[transition-state theory on rev-vdW-DF2//r2SCAN+rVV10] amorphous HfO2 with 6.7 OH per 100 Å² of surface, reaction O-H* + HfCl4 → O-HfCl3* + HCl at a full inhibitor layer of 1-hexyne (bound by BuCCH + OH* → C6H9* + H2O; 5.0 per nm²), less one molecule per cell,, at a gas pressure of 10 Pa, in a 1.19 nm² simulation cell (remark: not checked against measurements; from a constrained structure, not a true saddle; one patch of a glass that a learned potential made; the separated products may be too high; the true top may be higher; with estimated vibrations): common logarithm of the net per-site reaction rate in s⁻¹ at 150 °C, competition from other reactions ignored = -0.9, common logarithm of the net per-site reaction rate in s⁻¹ at 250 °C, competition from other reactions ignored = -0.9, common logarithm of the net per-site reaction rate in s⁻¹ at 350 °C, competition from other reactions ignored = -1.0
[optB88-vdW//r2SCAN+rVV10] bare W(110), reaction MoF6 → MoF6* (between the inhibitors) at a full inhibitor layer of ethanol (bound by EtOH → C2H5O* + ½ H2; 6.7 per nm²), 1.48 nm² cell (remark: not checked against measurements): ΔE, separated reactants → adsorbed products = -1.73 eV
[RPBE//r2SCAN+rVV10] bare Cu(111) slab, reaction MoO2(acac)2 → MoO2(acac)* + acac* (MoO2(acac)2 = bis(acetylacetonato)dioxomolybdenum), 1.48 nm² supercell (remark: r2SCAN+rVV10 missed its lab check on barriers; a higher saddle may lie on the way; crowded by its periodic images; the saddle may be that of another motion): E_TS − E_IS, with the adsorbed state as initial state (IS) = 1.88 eV, E_TS relative to the separated reactants = 2.71 eV
[r2SCAN+rVV10] Ru(0001), with a quarter layer of O in hcp hollows (2×2), tricarbonyl(trimethylenemethane)ruthenium adsorbed on a full inhibitor layer of (dimethylamino)trimethylsilane (bound by SiMe3(NMe2) → SiC3H9* + C2H6N*; 1.1 per nm²), less one molecule per cell,, 1.76 nm² cell: d_min(C_molecule–Ru_surface) = 2.20 angstrom, vertical distance of the precursor's Ru above the undisturbed layer's highest heavy atom = -1.3 angstrom, Bader net charge of the adsorbate = -0.99 e
[transition-state theory on HSE06-D3(BJ)//r2SCAN+rVV10] amorphous SiO2 with 4.1 OH per 100 Å² of surface, reaction O-H* + CCTBA → O-Co2(CO)6(C6H10·H)* (CCTBA = dicobalt hexacarbonyl tert-butylacetylene) at a full inhibitor layer of (dimethylamino)trimethylsilane (bound by SiMe3(NMe2) + H* → SiC3H9* + C2H7N; 2.8 per nm²), at a gas pressure of 10 Pa, in a 1.45 nm² simulation cell (remark: not checked against measurements; a structure isn't fully relaxed; from a constrained structure, not a true saddle; one patch of a glass that a learned potential made; other bonds change too; the final products' energy is unknown; the slab has a lower form; with estimated vibrations): common logarithm of the net per-site reaction rate in s⁻¹ at 150 °C, competition from other reactions ignored = -44.3, common logarithm of the net per-site reaction rate in s⁻¹ at 250 °C, competition from other reactions ignored = -36.5, common logarithm of the net per-site reaction rate in s⁻¹ at 350 °C, competition from other reactions ignored = -31.1
[transition-state theory on r2SCAN+rVV10] bare TiN(100) slab, reaction [C4H9S]* + ZrCl4 → Cl* + [C4H9S]ZrCl3 at a full inhibitor layer of butanethiol (bound by BuSH → C4H9S* + ½ H2; 5.6 per nm²), at a gas pressure of 10 Pa, in a 1.78 nm² simulation cell (remark: not checked against measurements; from a constrained structure, not a true saddle; the reference layer relaxed to a lower form; the top may be a constrained point on the way into the layer; with estimated vibrations): log10 A (s⁻¹), reaction from the adsorbed state, 250 °C = 11.2, log10 of the rate constant from the adsorbed state in s⁻¹ at 250 °C = -14.1, log10 of the reactive uptake coefficient at 250 °C = -28.3
[transition-state theory on HSE06-D3(BJ)//r2SCAN+rVV10] w-CoO(0001) with a bridging OH density of 5.7 × 10¹⁴ cm⁻² (Co native oxide model), reaction O-H* + Ru(EtCp)2 → O-Ru(EtCp)* + EtCpH (Ru(EtCp)2 = bis(ethylcyclopentadienyl)ruthenium) at a full inhibitor layer of 3-hexyne (bound by hexyne + H* → C6H11*; 2.8 per nm²), less one molecule per cell,, at a gas pressure of 10 Pa, in a 1.40 nm² simulation cell (remark: not checked against measurements; with estimated vibrations): log10 of the rate constant from the adsorbed state in s⁻¹ at 250 °C = -16.6